First-principles data

With MACE-MPA-0 (machine-learned potential), we obtain for intermetallic Fe$_{8}$Rh$_{3}$Mn$_{2}$Ni$_{3}$ (Amm2) a lowest zone-center optical phonon frequency (negative if imaginary) of 73.48 1/cm.

Calculations on ordered Si$_{0.5}$Sn$_{0.5}$ (P6$_{3}$mc) with MACE-MPA-0 (machine-learned potential) yield a compression modulus of 66 GPa.

Calculations on ordered CdSe$_{0.125}$Te$_{0.875}$ (Pmm2) with SCAN+rVV10 yield an average electron effective mass of 0.07 m_0.

With DFT-r2SCAN, we obtain for intermetallic Mn$_{3}$Fe$_{9}$Co$_{2}$Ni (Cm) (remark: doubtful) an E$_{f}$ of 0.08 eV/atom.